Calculated properties

According to r2SCAN+D3(BJ), a Cl_Se center (next to 3 Ga) in GaIn₃Se₂Te₂ [P3m1] (1 of 8 replaced) (remark: doubtful: it includes the strain energy of another functional's geometry) has an energy of substitution of 0.45 eV.

According to WC, Al₂NbO₈Ta [Cm] (remark: doubtful: it includes the strain energy of another functional's geometry) has a formation energy of -2.71 eV/atom.

According to r²SCAN, the (11-20) surface of TaNbN [P3m1] (6.2 Å film) has a DOS within ~0.2 eV of E_F of 0.688 states/eV per atom.

At the SevenNet-0 (machine-learned potential) level, a neutral V_Nb center (site 2 of 2) in LaNb₂O₈Y [C2] (vs. pure elements, 24 atoms/cell) shows a formation energy of 12.41 eV.

According to GGA-PBE, a nanosheet of Ga₂SeTe (remark: doubtful) has a CBM depth below vacuum of 3.96 eV.

According to SevenNet-l3i5 (machine-learned potential), Cd3SeTe2 [Imm2] has a formation energy of -0.52 eV/atom.

At the GGA-PBE level, a neutral V_O center (site 1 of 3) in O₂Si [Imma] (36-atom host supercell) shows a mean outward displacement of first-shell atoms from the defect site of -0.352 Å and a maximum change in position of a host atom of 0.352 Å.

According to GGA-PBEsol, CaGeSi [R3m] has a θ_D from elastic constants of 418.8 K.